First-principles data

| compound | space group | case | theory | remark | result |
|---|---|---|---|---|---|
| tetragonal intermetallic Sr4ZnIn3 | P4/mmm | (110) surface plane, 11.1 Å film | hybrid DFT (HSE06) | - | work function 2.8 eV |
| InGa3Se4 | Cm | sheet, 2 layers | rVV10 | - | calculated band gap 0.9 eV |
| monoclinic Be2Ge2PSb3 | C2 | - | DFT (r2SCAN) | doubtful: the gap is so narrow that the bands may be inverted | hole mass (harmonic mean over directions) 0.156 m_e |
| tetragonal intermetallic Sc3Ir2Ni | P4/mmm | (101) surface plane, 12.0 Å film | WC | - | density of states within about 0.2 eV of the Fermi level 0.469 states/eV per atom |
| orthorhombic AgNiPtO4 (silver nickel platinum oxide) | Imma | neutral vacant oxygen site (next to 1 Ag, 1 Ni and 2 Pt), 28-atom cell | hybrid DFT (HSE06) | - | density of states within about 0.4 eV of the Fermi level 0.079 states/eV per atom; spin polarisation near the Fermi level 35.88 %; net spin moment of the cell 4 μB; largest spin moment on one atom 1.215 μB |
| tetragonal intermetallic Pt2PdNi6 | P42/mnm | (100) surface plane, 7.7 Å film | DFT-PBEsol | - | work function 4.9 eV |
| monoclinic CsCaMnCl6 (cesium calcium manganese chloride) | C2 | (100) surface plane, 3.5 Å film | PBEsol+SOC | doubtful: it includes the strain energy of another functional's geometry | surface energy 0.2 J/m² |
| monoclinic Cs2Fe2I5Br | Cm | - | DFT-PBEsol | - | mean distance from Br to its nearest neighbour 2.430 Å; mean distance from I to its nearest neighbour 2.589 Å |
| cubic Ca3Ru4Ge4 (calcium ruthenium germanide) | I-43m | - | DFT (LDA) | - | density of states within about 0.4 eV of the Fermi level 0.544 states/eV per atom |
| tetragonal LaRhAsO | P4/nmm | (100) surface plane, 8.2 Å film | mBEEF | - | work function 3.7 eV |
| monoclinic MgCrP2O7 | C2 | neutral vacant oxygen site (site 4 of 4), 33-atom cell, from the pure elements | DFT (r2SCAN) | - | formation energy 4.5 eV |
| NbW3Mo6 | P21/m | (010) surface, 6.7 Å film | HSE12s | - | calculated band gap 0.0 eV |
| monoclinic Nb2Mo2S3Se5 | Cm | phosphorus at the selenium position (site 1 of 5), 1 in 15 | r²SCAN+rVV10 | - | substitution energy 1.5 eV |
| rhombohedral CdIn4As4Se | R3m | germanium at the arsenic position (site 1 of 4), 1 in 16 | DFT (r2SCAN) | - | lattice constant a 4.312 Å; lattice constant c 53.34 Å; mean distance from the doped site to its 4 nearest neighbours 2.627 Å; change in volume per atom 0.141 % |
| trigonal intermetallic TaSn2 | P3212 | arsenic at the tin position, 1 in 18 | BEEF-vdW | - | density of states within about 0.4 eV of the Fermi level 0.430 states/eV per atom |
| Pb3SSe2 | P21/m | (100) surface, 14.8 Å film | HSEsol | - | ionization energy 5.1 eV |